{"compound": "amorphous SiO2 of ordinary density, built by bond switching", "system": "one H2O molecule, at one cell's bottleneck, in a ring of 8 Si and 8 O atoms, centred 2.4 Å from the nearest atom of the undisturbed glass, closest contact H to O 1.85 Å, at the transition state", "method": "r2SCAN+rVV10", "remark": "the glass is a bond-switching model", "guest harm. vib. freq. (7th highest, glass fixed) [1/cm]": 260, "guest harm. vib. freq. (8th highest, glass fixed) [1/cm]": 200}